First-principles data

According to r2SCAN, an O atom (bonded to 1 In, 1 Ga and 2 Zn at 1.83 to 2.42 Å) in reduced-density amorphous InGaZnO$_4$ (ρ = 4.75 g cm⁻³) (defect-free, quenched sample 7) (remark: such values missed their lab check; a learned potential made the glass) has a ¹⁷O C_Q of -3.24 MHz and a quadrupolar asymmetry of 0.38.